Simulation summary

Formula  Method  Smallest bond length between C of the adsorbate and Cu of the surface [angstrom]  Smallest bond length between N of the adsorbate and Cu of the surface [angstrom]  Largest C-C bond length inside the adsorbate [angstrom]  r(C–N) within the adsorbate [angstrom]
CH3C(CH)(CH3)NH2 on the (111) surface of copper  rev-vdW-DF2  1.99  2.08  1.54  1.51